BaIrCu$_2$ (R$\bar{3}$m) by DFT (PBEsol) → density of states within about 0.2 eV of the Fermi energy 0.541 states/eV per atom, avg. Fermi velocity v$_F$ 4.097 10⁵ m/s, Voigt–Reuss–Hill shear modulus 27.16 GPa, Hill Young's modulus E$_H$ 73.26 GPa, C$_{11}$ 197.6 GPa, C$_{12}$ 92.68 GPa